AlAs$_5$B$_4$InSb (space group Cm); PBEsol (remark: doubtful: the cell and its end members may not have kept one structure); formation energy referenced to the Cm phases of Al$_2$B$_4$SbAs$_5$ and In$_2$B$_4$SbAs$_5$ 32.13 meV atom⁻¹